First-principles data

Crystal  Symmetry  Method  Result
Fr2K5O2Cl3  I4/mmm, #139  r2SCAN+rVV10  mean Bader charge (Fr) 0.80 e; mean Bader charge (K) 0.80 e; mean Bader charge (O) -1.50 e; mean Bader charge (Cl) -0.87 e
LaFeAl  C2/m, #12  DFT (r2SCAN)  mean Bader charge (La) 1.15 e; mean Bader charge (Fe) -1.20 e; mean Bader charge (Al) 0.05 e
C10H6Br2O2  P2_1/c, #14  r2SCAN+rVV10  mean Bader charge (C) 0.19 e; mean Bader charge (H) 0.10 e; mean Bader charge (O) -1.20 e; mean Bader charge (Br) -0.05 e
MgCuSn2As4  I-4, #82  r2SCAN+rVV10  mean Bader charge (Mg) 1.57 e; mean Bader charge (Cu) 0.25 e; mean Bader charge (Sn) 0.78 e; mean Bader charge (As) -0.84 e